Simulation summary

1. 4H-SiC (P63mc), Cl on C's site next to P on C's site, in its lowest form at each charge: DD-r²SCAN (remark: the pair may not be bound; not checked against measurements) relaxation volume for q = +1, E_F at the VBM 25.0 Å3, relaxation volume of the defect with charge +1, electron chemical potential at the CBM 25.5 Å3, rate of change of the formation energy with equibiaxial tensile strain in (001), charge +1, Fermi level at the top of the valence band -679 meV/%, minimum ∂E_form/∂ε over orientations, uniaxial tension along [100] with lateral relaxation, charge state +1, Fermi level at E_v -309 meV/%, maximum strain derivative of the defect formation energy over orientations, uniaxial tension along [100], charge state +1, Fermi level at the VBM -243 meV/%
2. monoclinic HfO2 (P21/c), Sc on Hf's site next to interstitial Cu, in its lowest form at each charge: DFT (r2SCAN) (remark: not checked against measurements) relaxation volume ΔV_rel of the 0 charge state 5.1 Å3, slope of the defect formation energy versus biaxial strain in the (001) plane (tensile positive) for charge state 0 -99 meV/%, strain coefficient of the formation energy for uniaxial stress along [100], tension positive, charge state q = 0 -45 meV/%
3. wurtzite GaN (P63mc), Li on Ga's site next to Zn on Ga's site, in its lowest form at each charge: DFT (r2SCAN) (remark: the pair may not be bound; not checked against measurements) relaxation volume for q = -3, E_F at the VBM 4.1 Å3, relaxation volume of the defect with charge -3, electron chemical potential at the CBM -13.0 Å3, rate of change of the formation energy with equibiaxial tensile strain in (001), charge -3, Fermi level at the top of the valence band -8 meV/%, minimum ∂E_form/∂ε over orientations, uniaxial tension along [100] with lateral relaxation, charge state -3, Fermi level at E_v -4 meV/%, maximum strain derivative of the defect formation energy over orientations, uniaxial tension along [100], charge state -3, Fermi level at the VBM -1 meV/%